Calculations on tin in the (001) face of silicon at +1.3 percent strain with the bromine chemical potential set to Δμ = −0.55 eV with r2SCAN meta-GGA yield a surface energy γ of 0.871 J/m2, a distance to the nearest phase boundary of 0.52 eV and an E_seg of -0.245 eV.